With ωB97M-V/SMD//B3LYP-D4, we obtain for aqueous-phase silicon–nitrogen bond hydrolysis assisted by NH3 in silicon nitride modeled as the Si(NH2)3-NH2 cluster (associative pathway, 3 additional explicit waters, etchant concentration 1 mol/L) (remark: this method missed its lab check) an electronic energy of the reactant complex relative to the separated reactants of -43.3 kJ/mol, an electronic energy of the first transition state relative to the separated reactants (Si-O forms and H transfer) of -3.5 kJ/mol, an electronic energy of the first intermediate relative to the separated reactants (adduct) of -8.7 kJ/mol, an electronic energy of the second transition state relative to the separated reactants (H transfer) of 1.3 kJ/mol, an electronic energy of the second intermediate relative to the separated reactants (adduct) of -65.6 kJ/mol and an electronic energy of the third intermediate relative to the separated reactants (adduct) of -69.4 kJ/mol.
With ωB97M-V/SMD//B3LYP-D4, we obtain for the aqueous cleavage of the Si-O bond of SiF2-O in the ring SiF2O(SiH2O)4 (a cluster model of SiO2) by HF (associative pathway, 3 additional explicit waters, etchant concentration 1 mol/L) (remark: this method missed its lab check) an electronic energy of the reactant complex relative to the separated reactants of -33.0 kJ/mol, an electronic energy of the first transition state relative to the separated reactants (Si-F forms and H transfer) of -22.9 kJ/mol, an electronic energy of the intermediate relative to the separated reactants (adduct) of -56.6 kJ/mol, an electronic energy of the second transition state relative to the separated reactants (Si-O breaks and H transfer) of -23.4 kJ/mol and an electronic energy of the product complex relative to the separated reactants of -43.0 kJ/mol.
With ωB97M-V/SMD//B3LYP-D4, we obtain for the aqueous cleavage of the Si-B bond of Si(OH)3-BH3⁻ (a cluster model of boron-doped silicon) by HF (3 additional explicit water molecules, 1 M etchant, direct pathway without adduct formation) (remark: this method missed its lab check) an electronic energy of the reactant complex relative to the separated reactants of -36.4 kJ/mol, an electronic energy of the first transition state relative to the separated reactants (H transfer) of 26.4 kJ/mol, an electronic energy of the intermediate relative to the separated reactants (with the bond whole) of -47.5 kJ/mol, an electronic energy of the second transition state relative to the separated reactants (Si-F forms and Si-B breaks) of -19.1 kJ/mol and an electronic energy of the product complex relative to the separated reactants of -157.2 kJ/mol.
With ωB97M-V/SMD//B3LYP-D4, we obtain for the NH3-aided aqueous reaction of water with the GeO2 model cluster Ge(OH)3-OGe(OH)3 that breaks the Ge–O bond (associative pathway, 3 additional explicit waters, etchant concentration 1 mol/L) (remark: this method missed its lab check) an electronic energy of the reactant complex relative to the separated reactants of -78.4 kJ/mol, an electronic energy of the first transition state relative to the separated reactants (Ge-O forms and H transfer) of -61.1 kJ/mol, an electronic energy of the intermediate relative to the separated reactants (adduct) of -92.1 kJ/mol, an electronic energy of the second transition state relative to the separated reactants (Ge-O breaks) of -55.5 kJ/mol and an electronic energy of the product complex relative to the separated reactants of -65.0 kJ/mol.
Calculations on the aqueous oxidation of the Si-B bond of Si(OH)3-BH3⁻ (a cluster model of boron-doped silicon) by peracetic acid (3 further explicit waters, etchant at 1 mol/L, one-step oxidation) with ωB97M-V/SMD//B3LYP-D4 (remark: this method missed its lab check) yield an electronic energy of the reactant complex relative to the separated reactants of -43.8 kJ/mol, an electronic energy of the transition state relative to the separated reactants (Si-O forms, B-O forms, Si-B breaks and O-O breaks) of 47.0 kJ/mol and an electronic energy of the product complex relative to the separated reactants of -565.7 kJ/mol.
Calculations on the splitting of the silicon model compound SiH2(SiH3)-SiH3 at the Si-Si bond by the HF2⁻ anion in water (associative pathway, 3 additional explicit waters, etchant concentration 1 mol/L) with ωB97M-V/SMD//B3LYP-D4 (remark: this method missed its lab check) yield an electronic energy of the reactant complex relative to the separated reactants of -19.9 kJ/mol, an electronic energy of the first transition state relative to the separated reactants (Si-F forms and 2 H transfers) of 15.5 kJ/mol, an electronic energy of the first intermediate relative to the separated reactants (adduct) of 8.1 kJ/mol, an electronic energy of the second intermediate relative to the separated reactants (with the bond broken and a new group on the center) of 48.7 kJ/mol, an electronic energy of the third transition state relative to the separated reactants (Si-F forms and H transfer) of 46.8 kJ/mol and an electronic energy of the third intermediate relative to the separated reactants (with the bond broken and a new group on the center) of 39.8 kJ/mol.
Calculations on the cleavage of the Si–Ge bond by HF in water for the SiH(OH)2-GeH3 cluster model of SiGe (associative pathway, 3 additional explicit waters, etchant concentration 1 mol/L) with ωB97M-V/SMD//B3LYP-D4 (remark: this method missed its lab check) yield an electronic energy of the reactant complex relative to the separated reactants of -37.9 kJ/mol, an electronic energy of the first transition state relative to the separated reactants (Si-F forms and 2 H transfers) of -4.4 kJ/mol, an electronic energy of the first intermediate relative to the separated reactants (adduct) of -17.7 kJ/mol, an electronic energy of the second transition state relative to the separated reactants (Si-Ge breaks) of 0.3 kJ/mol, an electronic energy of the second intermediate relative to the separated reactants (with the bond broken and a new group on the center) of -20.6 kJ/mol and an electronic energy of the third transition state relative to the separated reactants (H transfer) of -18.9 kJ/mol.
Calculations on the aqueous cleavage of the P-O bond of PO(OH)2-OPO(OH)2 (a cluster model of phosphosilicate glass) by water (helped by H3PO4) (3 further explicit waters, etchant at 1 mol/L, direct path with no adduct) with ωB97M-V/SMD//B3LYP-D4 (remark: this method missed its lab check) yield an electronic energy of the reactant complex relative to the separated reactants of -107.9 kJ/mol, an electronic energy of the transition state relative to the separated reactants (P-O forms, P-O breaks and 2 H transfers) of 13.4 kJ/mol and an electronic energy of the product complex relative to the separated reactants of -126.9 kJ/mol.
With ωB97M-V/SMD//B3LYP-D4, we obtain for the reaction in which H2PO4⁻ helps water split the Si–N bond of the silicon nitride model fragment Si(NHSiH3)2F-NHSiH3 in an aqueous medium (associative pathway, 3 additional explicit waters, etchant concentration 1 mol/L) (remark: this method missed its lab check) an electronic energy of the reactant complex relative to the separated reactants of -25.8 kJ/mol, an electronic energy of the first transition state relative to the separated reactants (Si-O forms) of -14.4 kJ/mol, an electronic energy of the first intermediate relative to the separated reactants (adduct) of -41.2 kJ/mol, an electronic energy of the second transition state relative to the separated reactants (H transfer) of -23.3 kJ/mol, an electronic energy of the second intermediate relative to the separated reactants (adduct) of -29.0 kJ/mol and an electronic energy of the third transition state relative to the separated reactants (H transfer) of -19.2 kJ/mol.
Calculations on Si–Si bond cleavage in Si(GeH3)(SiH3)(OH)-SiH3 (SiGe cluster model) by H2O in aqueous solution (pure water, 3 explicit water molecules added, direct reaction, no adduct formed) with ωB97M-V/SMD//B3LYP-D4 (remark: this method missed its lab check) yield an electronic energy of the reactant complex relative to the separated reactants of -33.7 kJ/mol, an electronic energy of the first transition state relative to the separated reactants (Si-O forms, Si-Si breaks and H transfer) of 60.5 kJ/mol, an electronic energy of the intermediate relative to the separated reactants (with the bond broken and a new group on the center) of 54.7 kJ/mol, an electronic energy of the second transition state relative to the separated reactants (H transfer) of 63.5 kJ/mol and an electronic energy of the product complex relative to the separated reactants of -116.0 kJ/mol.
With ωB97M-V/SMD//B3LYP-D4, we obtain for the hydrolysis of the Si–Br bond of SiH3-Br in water (associative reaction in pure water with 3 more waters included explicitly) (remark: this method missed its lab check) an electronic energy of the reactant complex relative to the separated reactants of -12.7 kJ/mol, an electronic energy of the intermediate relative to the separated reactants (adduct) of -36.9 kJ/mol, an electronic energy of the second transition state relative to the separated reactants (Si-Br breaks and H transfer) of -23.7 kJ/mol and an electronic energy of the product complex relative to the separated reactants of -58.9 kJ/mol.
With ωB97M-V/SMD//B3LYP-D4, we obtain for the aqueous cleavage of the Si-O bond of SiF3-OSO2OH (a cluster model of SiO2 in sulfuric acid) by water (3 further explicit waters, in pure water, associative path) (remark: this method missed its lab check) an electronic energy of the reactant complex relative to the separated reactants of -106.3 kJ/mol, an electronic energy of the first transition state relative to the separated reactants (Si-O forms) of -94.4 kJ/mol, an electronic energy of the first intermediate relative to the separated reactants (adduct) of -122.1 kJ/mol, an electronic energy of the second transition state relative to the separated reactants (H transfer) of -101.7 kJ/mol, an electronic energy of the second intermediate relative to the separated reactants (adduct) of -134.3 kJ/mol and an electronic energy of the third transition state relative to the separated reactants (Si-O breaks) of -117.0 kJ/mol.
Calculations on the aqueous cleavage of the Zr-O bond of ZrF3-OZr(OH)3 (a cluster model of ZrO2) by F⁻ (3 further explicit waters, etchant at 1 mol/L, a path on which the metal first binds the new group) with ωB97M-V/SMD//B3LYP-D4 (remark: this method missed its lab check; includes the metal's uptake of water; the metal may hold too few waters; forms with a further bridge, which can be much lower, were left out) yield an electronic energy of the reactant complex relative to the separated reactants of -175.7 kJ/mol, an electronic energy of the first transition state relative to the separated reactants (Zr-F forms) of -144.2 kJ/mol, an electronic energy of the intermediate relative to the separated reactants (with the bond whole and a new group other than water on the metal) of -223.5 kJ/mol, an electronic energy of the second transition state relative to the separated reactants (Zr-O breaks) of -159.9 kJ/mol and an electronic energy of the product complex relative to the separated reactants of -180.8 kJ/mol.
With ωB97M-V/SMD//B3LYP-D4, we obtain for the attack of OH⁻, accompanied by N(CH3)4⁺, that cleaves the Si–O bond of Si(OH)2F-OSiH3 (a molecular model of SiO2) in water (reactants plus 3 explicit H2O, preformed etchant complex conc. 1 M, associative mechanism) (remark: this method missed its lab check) an electronic energy of the reactant complex relative to the separated reactants of -108.5 kJ/mol, an electronic energy of the first transition state relative to the separated reactants (Si-O forms and 2 H transfers) of -54.8 kJ/mol, an electronic energy of the intermediate relative to the separated reactants (adduct) of -120.1 kJ/mol, an electronic energy of the second transition state relative to the separated reactants (Si-O breaks) of -71.2 kJ/mol and an electronic energy of the product complex relative to the separated reactants of -105.2 kJ/mol.
Calculations on the cleavage of the Ge–Si bond by HF in water for the GeH(OH)2-SiH3 cluster model of SiGe (associative pathway, 3 additional explicit waters, etchant concentration 1 mol/L) with ωB97M-V/SMD//B3LYP-D4 (remark: this method missed its lab check) yield an electronic energy of the reactant complex relative to the separated reactants of -37.8 kJ/mol, an electronic energy of the first transition state relative to the separated reactants (Ge-F forms and 2 H transfers) of 2.0 kJ/mol, an electronic energy of the first intermediate relative to the separated reactants (adduct) of -10.7 kJ/mol, an electronic energy of the second transition state relative to the separated reactants (Ge-Si breaks) of 104.3 kJ/mol, an electronic energy of the second intermediate relative to the separated reactants (with the bond broken and a new group on the center) of 104.0 kJ/mol and an electronic energy of the third transition state relative to the separated reactants (2 H transfers) of 108.9 kJ/mol.
With ωB97M-V/SMD//B3LYP-D4, we obtain for the aqueous cleavage of the Si-O bond of Si(OPO(OH)2)(OSiH3)2-OSiH3 (a cluster model of SiO2) by water (helped by H3PO4) (associative pathway, 3 additional explicit waters, etchant concentration 1 mol/L) (remark: this method missed its lab check) an electronic energy of the reactant complex relative to the separated reactants of -70.2 kJ/mol, an electronic energy of the first transition state relative to the separated reactants (Si-O forms) of -41.8 kJ/mol, an electronic energy of the first intermediate relative to the separated reactants (adduct) of -44.4 kJ/mol, an electronic energy of the second transition state relative to the separated reactants (2 H transfers) of -23.3 kJ/mol, an electronic energy of the second intermediate relative to the separated reactants (adduct) of -36.6 kJ/mol and an electronic energy of the third intermediate relative to the separated reactants (adduct) of -33.0 kJ/mol.
With ωB97M-V/SMD//B3LYP-D4, we obtain for the breaking of the silicon–silicon bond in SiH3-SiH3 (a molecular model of silicon) by the H2F3⁻ ion in water (associative pathway, 3 additional explicit waters, etchant concentration 1 mol/L) (remark: this method missed its lab check) an electronic energy of the reactant complex relative to the separated reactants of -15.1 kJ/mol, an electronic energy of the first transition state relative to the separated reactants (Si-F forms and 2 H transfers) of 32.9 kJ/mol, an electronic energy of the intermediate relative to the separated reactants (adduct) of 8.0 kJ/mol, an electronic energy of the second transition state relative to the separated reactants (Si-Si breaks and 2 H transfers) of 46.0 kJ/mol and an electronic energy of the product complex relative to the separated reactants of -128.5 kJ/mol.
Calculations on the cleavage of the Ga–N bond by HBr in water for the Ga(OH)2(H2O)-NH2 cluster model of GaN (via initial addition of the incoming ligand to the metal, 1 M etchant as a preformed complex, 3 added explicit waters) with ωB97M-V/SMD//B3LYP-D4 (remark: this method missed its lab check; includes the metal's uptake of water; the metal may hold too few waters) yield an electronic energy of the reactant complex relative to the separated reactants of -82.3 kJ/mol, an electronic energy of the first transition state relative to the separated reactants (Ga-Br forms) of -77.9 kJ/mol, an electronic energy of the intermediate relative to the separated reactants (with the bond whole and a new group other than water on the metal) of -90.2 kJ/mol, an electronic energy of the second transition state relative to the separated reactants (Ga-N breaks) of -42.9 kJ/mol and an electronic energy of the product complex relative to the separated reactants of -94.6 kJ/mol.
Calculations on the oxidation of the Ge–Ge bond in the germanium cluster model Ge(GeH3)F2–GeH3 by peracetic acid in aqueous solution (3 additional explicit water molecules, 1 M etchant, stepwise oxidation) with ωB97M-V/SMD//B3LYP-D4 (remark: this method missed its lab check) yield an electronic energy of the reactant complex relative to the separated reactants of -38.0 kJ/mol, an electronic energy of the first transition state relative to the separated reactants (Ge-O forms and H transfer) of -13.7 kJ/mol, an electronic energy of the intermediate relative to the separated reactants (adduct) of -14.0 kJ/mol, an electronic energy of the second transition state relative to the separated reactants (Ge-O forms, Ge-Ge breaks and O-O breaks) of 55.6 kJ/mol and an electronic energy of the product complex relative to the separated reactants of -425.5 kJ/mol.
With ωB97M-V/SMD//B3LYP-D4, we obtain for the aqueous oxidation of the Si-H bond of SiH(GeH3)F-H (a cluster model of SiGe) by H2O2 (3 further explicit waters, etchant at 1 mol/L, multistep oxidation) (remark: this method missed its lab check) an electronic energy of the reactant complex relative to the separated reactants of -30.2 kJ/mol, an electronic energy of the first transition state relative to the separated reactants (Si-O forms and H transfer) of -5.6 kJ/mol, an electronic energy of the intermediate relative to the separated reactants (adduct) of -8.5 kJ/mol, an electronic energy of the second transition state relative to the separated reactants (H-O forms, Si-H breaks and O-O breaks) of 54.4 kJ/mol and an electronic energy of the product complex relative to the separated reactants of -480.2 kJ/mol.
Calculations on the aqueous oxidation of the Si-Si bond of Si(OH)-Si under the dimer of a nine-atom cage cut from Si(100) and capped with H (a cluster model of silicon) by HO2⁻ (3 further explicit waters, etchant at 1 mol/L, multistep oxidation) with ωB97M-V/SMD//B3LYP-D4 (remark: this method missed its lab check) yield an electronic energy of the reactant complex relative to the separated reactants of -76.0 kJ/mol, an electronic energy of the first transition state relative to the separated reactants (Si-O forms) of -54.4 kJ/mol, an electronic energy of the intermediate relative to the separated reactants (adduct) of -72.6 kJ/mol, an electronic energy of the second transition state relative to the separated reactants (Si-O forms, Si-Si breaks, O-O breaks and H transfer) of -51.5 kJ/mol and an electronic energy of the product complex relative to the separated reactants of -584.8 kJ/mol.
With ωB97M-V/SMD//B3LYP-D4, we obtain for the H3PO4-aided aqueous reaction of water with the SiO2 model cluster Si(OSiH3)2(OCH3)-OSiH3 that breaks the Si–O bond (associative pathway, 3 additional explicit waters, etchant concentration 1 mol/L) (remark: this method missed its lab check) an electronic energy of the reactant complex relative to the separated reactants of -40.2 kJ/mol, an electronic energy of the first transition state relative to the separated reactants (Si-O forms) of -3.0 kJ/mol, an electronic energy of the first intermediate relative to the separated reactants (adduct) of -8.6 kJ/mol, an electronic energy of the second transition state relative to the separated reactants (H transfer) of 25.8 kJ/mol, an electronic energy of the second intermediate relative to the separated reactants (adduct) of 20.4 kJ/mol and an electronic energy of the third transition state relative to the separated reactants (H transfer) of 23.5 kJ/mol.
With ωB97M-V/SMD//B3LYP-D4, we obtain for the splitting of the silicon model compound Si(OH)3-SiH3 at the Si-Si bond by the OH⁻ anion in water (associative pathway, 2 additional explicit waters, etchant concentration 1 mol/L) (remark: this method missed its lab check) an electronic energy of the reactant complex relative to the separated reactants of -85.5 kJ/mol, an electronic energy of the first transition state relative to the separated reactants (Si-O forms and H transfer) of -43.9 kJ/mol, an electronic energy of the first intermediate relative to the separated reactants (adduct) of -72.8 kJ/mol, an electronic energy of the second transition state relative to the separated reactants (Si-Si breaks) of -63.4 kJ/mol, an electronic energy of the second intermediate relative to the separated reactants (with the bond broken and a new group on the center) of -97.1 kJ/mol and an electronic energy of the third transition state relative to the separated reactants (H transfer) of -78.8 kJ/mol.
With ωB97M-V/SMD//B3LYP-D4, we obtain for the aqueous cleavage of the Si-O bond of Si(OSiH3)2(SiH3)-OSiH3 (a cluster model of silicon's native oxide) by water (helped by H3PO4) (3 additional explicit water molecules, 1 M etchant, direct pathway without adduct formation) (remark: this method missed its lab check) an electronic energy of the reactant complex relative to the separated reactants of -33.1 kJ/mol, an electronic energy of the transition state relative to the separated reactants (Si-O forms, Si-O breaks and 3 H transfers) of 27.5 kJ/mol and an electronic energy of the product complex relative to the separated reactants of -36.1 kJ/mol.
Calculations on Al–O bond cleavage by F⁻ in the aluminum silicate cluster model Al(OH)2(H2O)-OSi(OH)3 in aqueous solution (3 extra explicit H2O, [etchant] = 1 M, incoming ligand coordinates to the metal first) with ωB97M-V/SMD//B3LYP-D4 (remark: this method missed its lab check; includes the metal's uptake of water; the metal may hold too few waters; forms with a further bridge, which can be much lower, were left out) yield an electronic energy of the reactant complex relative to the separated reactants of -103.4 kJ/mol, an electronic energy of the first transition state relative to the separated reactants (Al-F forms) of -69.3 kJ/mol, an electronic energy of the first intermediate relative to the separated reactants (with the bond whole and a new group other than water on the metal) of -137.5 kJ/mol, an electronic energy of the second transition state relative to the separated reactants (2 H transfers) of -70.7 kJ/mol, an electronic energy of the second intermediate relative to the separated reactants (with the bond whole and a new group other than water on the metal) of -98.0 kJ/mol and an electronic energy of the third transition state relative to the separated reactants (Al-O breaks) of -93.5 kJ/mol.
With ωB97M-V/SMD//B3LYP-D4, we obtain for Si–Si bond cleavage in the silicon cluster model Si(SiH3)F2-SiH3 by HF with HCl in aqueous solution (reactants plus 3 explicit H2O, preformed etchant complex conc. 1 M, associative mechanism) (remark: this method missed its lab check) an electronic energy of the reactant complex relative to the separated reactants of -42.8 kJ/mol, an electronic energy of the first transition state relative to the separated reactants (Si-F forms and H transfer) of -26.5 kJ/mol, an electronic energy of the intermediate relative to the separated reactants (adduct) of -37.5 kJ/mol, an electronic energy of the second transition state relative to the separated reactants (Si-Si breaks and H transfer) of 36.8 kJ/mol and an electronic energy of the product complex relative to the separated reactants of -164.6 kJ/mol.
Calculations on OH⁻-mediated Si–O bond scission in the SiO2 model cluster Si(OH)3-OSiH3 in water (1 further explicit water, etchant at 1 mol/L, associative path) with ωB97M-V/SMD//B3LYP-D4 (remark: this method missed its lab check; with so few waters the separated reactants lie too high, so the etchant seems too reactive) yield an electronic energy of the reactant complex relative to the separated reactants of -90.3 kJ/mol, an electronic energy of the first transition state relative to the separated reactants (Si-O forms and H transfer) of -44.1 kJ/mol, an electronic energy of the intermediate relative to the separated reactants (adduct) of -87.2 kJ/mol, an electronic energy of the second transition state relative to the separated reactants (Si-O breaks) of -63.3 kJ/mol and an electronic energy of the product complex relative to the separated reactants of -87.3 kJ/mol.
With ωB97M-V/SMD//B3LYP-D4, we obtain for the aqueous cleavage of the Si-N bond of Si(NHSiH3)3-NH2 (a cluster model of silicon nitride) by water (helped by H3PO4) (3 further explicit waters, etchant at 1 mol/L, associative path) (remark: this method missed its lab check) an electronic energy of the reactant complex relative to the separated reactants of -79.5 kJ/mol, an electronic energy of the first transition state relative to the separated reactants (Si-O forms) of -54.9 kJ/mol, an electronic energy of the first intermediate relative to the separated reactants (adduct) of -98.2 kJ/mol, an electronic energy of the second transition state relative to the separated reactants (2 H transfers) of -73.1 kJ/mol, an electronic energy of the second intermediate relative to the separated reactants (adduct) of -115.2 kJ/mol and an electronic energy of the third transition state relative to the separated reactants (Si-O forms) of -65.4 kJ/mol.
Calculations on the aqueous cleavage of the Ga-O bond of Ga(OH)2(H2O)-OIn(OH)2(H2O) (a cluster model of an oxide of In, Ga, Zn or Sn, such as IGZO or ITO) by HCl (3 further explicit waters, etchant at 1 mol/L, its parts already together, a path on which the metal first binds the new group) with ωB97M-V/SMD//B3LYP-D4 (remark: this method missed its lab check; includes the metal's uptake of water; the metal may hold too few waters; forms with a further bridge, which can be much lower, were left out) yield an electronic energy of the reactant complex relative to the separated reactants of -163.6 kJ/mol, an electronic energy of the intermediate relative to the separated reactants (with the bond whole and a new group other than water on the metal) of -144.3 kJ/mol, an electronic energy of the second transition state relative to the separated reactants (Ga-O breaks) of -127.2 kJ/mol and an electronic energy of the product complex relative to the separated reactants of -126.4 kJ/mol.
With ωB97M-V/SMD//B3LYP-D4, we obtain for the aqueous cleavage of the Ge-Ge bond of GeH3-GeH3 (a cluster model of germanium) by F⁻ (3 additional explicit water molecules, 1 M etchant, direct pathway without adduct formation) (remark: this method missed its lab check) an electronic energy of the reactant complex relative to the separated reactants of -20.6 kJ/mol, an electronic energy of the first intermediate relative to the separated reactants (with the bond broken and a new group on the center) of 80.0 kJ/mol, an electronic energy of the second intermediate relative to the separated reactants (with the bond broken and a new group on the center) of 75.1 kJ/mol, an electronic energy of the third transition state relative to the separated reactants (H transfer) of 105.6 kJ/mol and an electronic energy of the product complex relative to the separated reactants of 10.8 kJ/mol.
Calculations on the aqueous cleavage of the B-N bond of B(NH2)(OH)-NHB(NH2)2 (a cluster model of boron nitride) by HF2⁻ (associative pathway, 3 additional explicit waters, etchant concentration 1 mol/L) with ωB97M-V/SMD//B3LYP-D4 (remark: this method missed its lab check) yield an electronic energy of the reactant complex relative to the separated reactants of -48.2 kJ/mol, an electronic energy of the first transition state relative to the separated reactants (B-F forms) of -24.8 kJ/mol, an electronic energy of the first intermediate relative to the separated reactants (adduct) of -86.1 kJ/mol, an electronic energy of the second transition state relative to the separated reactants (H transfer) of -22.3 kJ/mol, an electronic energy of the second intermediate relative to the separated reactants (adduct) of -27.0 kJ/mol and an electronic energy of the third transition state relative to the separated reactants (H transfer) of -27.4 kJ/mol.
Calculations on Si nitride Si-N bond cleavage by H2F3⁻ (Si(NH2)2(OH)-NHSiH3 cluster, aqueous phase) (associative pathway, 3 additional explicit waters, etchant concentration 1 mol/L) with ωB97M-V/SMD//B3LYP-D4 (remark: this method missed its lab check) yield an electronic energy of the reactant complex relative to the separated reactants of -78.0 kJ/mol, an electronic energy of the first transition state relative to the separated reactants (Si-F forms) of -65.5 kJ/mol, an electronic energy of the first intermediate relative to the separated reactants (adduct) of -126.6 kJ/mol, an electronic energy of the second transition state relative to the separated reactants (2 H transfers) of -99.8 kJ/mol, an electronic energy of the second intermediate relative to the separated reactants (adduct) of -147.9 kJ/mol and an electronic energy of the third transition state relative to the separated reactants (Si-F forms) of -105.6 kJ/mol.